Sr15InGe16O48 [Fmm2] by r2SCANh → ρ 6.35 g/cm3, energy above the convex hull of competing phases 110 meV atom⁻¹
Ca2PtO4 [Pbam] by DFT-r2SCAN → ρ 6.42 g/cm3, energy above the convex hull of competing phases -7 meV atom⁻¹, cohesive energy 5.24 eV atom⁻¹
Ni9Ge4B2 [I-42m] by DFT-r2SCAN → ρ 8.56 g/cm3, energy above the convex hull of competing phases 11 meV atom⁻¹, cohesive energy 4.93 eV atom⁻¹, electronic DOS g(EF) 0.37 per eV per atom
CoNiSi4 [Fd-3m] by DFT-r2SCAN → ρ 5.05 g/cm3, energy above the convex hull of competing phases -10 meV atom⁻¹, cohesive energy 5.09 eV atom⁻¹, electronic DOS g(EF) 0.18 per eV per atom
OsMo7S16 [Amm2] by r2SCAN+rVV10 → ρ 5.25 g/cm3, energy above the convex hull of competing phases 80 meV atom⁻¹, cohesive energy 5.01 eV atom⁻¹
ZnVB4C16N16 [P-3m1] by r2SCAN+rVV10 → ρ 1.71 g/cm3, energy above the convex hull of competing phases 552 meV atom⁻¹, cohesive energy 5.95 eV atom⁻¹
Sr2TaMoO6 [I4/m] by r2SCAN+rVV10 → ρ 7.05 g/cm3, energy above the convex hull of competing phases 9 meV atom⁻¹, cohesive energy 6.57 eV atom⁻¹
NdScSb [I4/mmm] by r2SCAN+rVV10 → ρ 6.32 g/cm3, energy above the convex hull of competing phases -50 meV atom⁻¹, electronic DOS g(EF) 0.88 per eV per atom
Nb5In2 [I4/mmm] by DFT-r2SCAN → ρ 8.64 g/cm3, energy above the convex hull of competing phases 21 meV atom⁻¹, cohesive energy 5.35 eV atom⁻¹, electronic DOS g(EF) 0.56 per eV per atom
Ta2CoAl3 [R-3m] by DFT-r2SCAN → ρ 9.49 g/cm3, energy above the convex hull of competing phases -33 meV atom⁻¹, cohesive energy 5.67 eV atom⁻¹, electronic DOS g(EF) 0.34 per eV per atom
Sc17SnB36 [R-3m] by DFT-r2SCAN → ρ 3.88 g/cm3, energy above the convex hull of competing phases 37 meV atom⁻¹, cohesive energy 6.27 eV atom⁻¹, electronic DOS g(EF) 0.26 per eV per atom
Ag2Se [P212121], no spin by r2SCAN+rVV10 → ρ 8.30 g/cm3, cohesive energy 3.12 eV atom⁻¹, electronic DOS g(EF) 0.018 per eV per atom [experiment: Ag2Se (P212121): density 8 g/cm³, cohesive energy 2.91 eV per atom (heats of formation)]